Calculated properties

Calculations on CoCuAg [I4mm] (at 8 GPa) with r2SCAN+rVV10 yield a V/N of 12.6 Å^3/atom.
With HSE06+D3, we obtain for C6Cl6 [P21/c] (+1% biaxial strain in the (100) plane, other dimensions held) (remark: doubtful) a hole effective mass (harmonic mean over directions) of 3.657 m_e.
Calculations on NaCa3Ta4N8 [R-3m] with v2-sregTM yield a calculated band gap of 0.00 eV.
With PBEsol, we obtain for Nb5Se4 [I4/m] a formation energy of -0.77 eV/atom.